Computed values

Nb2Mo3N5 in P-6m2, no. 187 was studied in PBEsol, where its density of electronic states g(E) within roughly 0.2 eV on either side of the Fermi level equals 0.388 states/eV per atom, its Hill shear modulus equals 200.6 GPa, its Young's modulus E in the Hill approximation equals 507.7 GPa, its elastic constant C11 equals 633.4 GPa, its elastic constant C12 equals 185.9 GPa and its elastic constant C13 equals 214.6 GPa.
Within PBEsol, Pd3Cu5 in Cmmm, no. 65 (remark: doubtful) is found to have a density of electronic states g(E) within roughly 0.2 eV on either side of the Fermi level of 0.470 states/eV per atom.